Computed values

With r2SCAN+rVV10, we obtain for the reaction MoCl5 → MoCl5* (in which the surface's Si-Ge bond parts) on H/Si0.5Ge0.5(100)-(2×1) (two H per dimer, one on each atom) (surface cell area 1.22 nm²) (remark: one random arrangement of the alloy; other bonds change too) a length of the new Cl-Si bond in the product of 2.13 Å.